| Compound | Space group | System | Method | Remark | Result | measured |
|---|---|---|---|---|---|---|
| trigonal TaW2 | P-3m1 | - | EAM (force field) | - | V/N 16.5 A^3/atom | - |
| monoclinic ordered SnS1.25Te0.25Se0.5 | Cm | - | PBEsol | - | heat of formation -0.36 eV atom⁻¹ | - |
| cubic Hf4CN3 | Pm-3m | neutral hafnium-site vacancy (VHf) (next to 6 N), 32-atom host supercell, chemical potentials taken from the elemental phases | PBE | doubtful | formation energy E_f 2.27 eV | - |
| CuPt-ordered In0.5Ga0.5Sb(11-20) surface | R3m | 4.5 Å thick | LDA | - | electron affinity 3.99 eV | - |
| monoclinic ordered ZnSe0.5S0.25Te0.25 | Pm | neutral native sulfur interstitial (S_i), 32-atom host supercell, chemical potentials taken from the elemental phases | r²SCAN+D4 | doubtful: it includes the strain energy of another functional's geometry | formation energy E_f 1.42 eV | - |
| cubic Ag3Ga | Pm-3m | silicon replacing gallium (SiGa), site fraction 1/8 | MACE-MPA-0 (machine-learned potential) | - | substitutional energy 0.85 eV | - |
| monoclinic Pt3S2Se4 | C2/m | - | PBE+D3(BJ) | - | lattice parameter along the a axis 19.25 Å; cell length b 3.709 Å; cell parameter along the c axis 4.790 Å; ρ 9.375 g/cm^3; mean nearest-neighbour (NN) spacing 2.462 Å; cell angle beta (conventional cell) 90.08 ° | - |
| monoclinic In3Se2S | Cm | two-dimensional (2D) nanosheet, 1-layer-thick film | PET-MAD-S 1.6+D3(BJ) (machine-learned potential) | - | cleaving energy 0.30 J m⁻² | - |
| trigonal PtSTe | P-3m1 | neutral platinum-site vacancy (VPt) (next to 6 Te), cell size N_atoms = 24 | r2SCAN | - | density of electronic states g(E) within roughly 0.4 eV on either side of the Fermi level 0.236 states/eV per atom | - |
| hexagonal FeRh2Ni(11-20) surface | P-6m2 | 7.8 Å thick | PBEsol | doubtful | density of electronic states g(E) within roughly 0.2 eV on either side of the Fermi level 1.961 states/eV per atom | - |
| CsCl-type NiAl | - | - | PBEsol | - | theoretical bandgap energy 0.00 eV | band gap = 0 eV (CsCl structure, metallic, no gap) |
| Co2PtAl | I4/mmm | (100) surface, 3.6 Å film | PBEsol | - | surface energy σ 2.31 J m⁻² | - |
| NbO2 | - | neutral Nb vacancy in a sheet, under +1% of biaxial strain in its plane, 36-atom cell, Nb-rich | r2SCAN | doubtful: it includes the strain energy of another functional's geometry | formation energy E_f 1.97 eV | - |
| hexagonal HfB2(11-20) surface | - | 6.3 Å thick | PBEsol | - | workfunction 4.29 eV | HfB2 (P6/mmm): work function = 3.6 eV (298 K) |
| HfOS | P213 | - | PBEsol | - | theoretical bandgap energy 2.72 eV | - |
| trigonal ordered Sn0.5Ge0.5 | P3m1 | neutral tin-site vacancy (VSn) (site 3 of 3), 24-atom simulation cell, Ge-rich chemical potentials | PBEsol | doubtful | formation energy E_f 1.24 eV | - |
| monoclinic ordered Hf0.5Zr0.5S2 | P2/m | - | HSE06@PBE | - | theoretical Eg^dir 1.821 eV | - |
| cubic ordered Cs0.25K0.75Br | Im-3m | selenium replacing bromine (SeBr), 25% Se substitution | PBE | - | total spin magnetic moment of the cell 1 Bohr magnetons; highest spin moment of any atom 0.347 Bohr magnetons | - |
| AlN | - | neutral nitrogen-site vacancy (VN), (0001)-oriented, in-plane biaxial strain of -0.5%, supercell size 36 atoms | PBEsol | - | average nearest-neighbor outward relaxation at the defect site -0.018 Å; largest displacement of a host atom 0.069 Å | - |
| alpha-GeTe(11-20) surface | - | 10.4 Å thick | PBE | - | electron affinity 4.01 eV | GeTe (R3m): electron affinity = 4.2 eV (2e+20 carriers per cm³, from Al-Al2O3-GeTe junction, tunnelling) |
| Li2TaNbO6 | R3 | - | r2SCAN | doubtful: it includes the strain energy of another functional's geometry | heat of formation -2.87 eV atom⁻¹ | - |
| tetragonal HfCoNiSi2(100) surface | I-4m2 | 3.7 Å thick | PET-OMat-S (machine-learned potential) | - | surface energy σ 2.06 J m⁻² | - |
| tetragonal PbCdPF | P4/nmm | neutral lead-site vacancy (VPb), 32-atom host supercell, chemical potentials taken from the elemental phases | rVV10 | - | formation energy E_f 1.70 eV | - |
| trigonal Pd2Si | P31m | aluminum replacing silicon (AlSi) (site 2 of 2), site fraction 1/9 | PBE | - | substitutional energy -0.03 eV | - |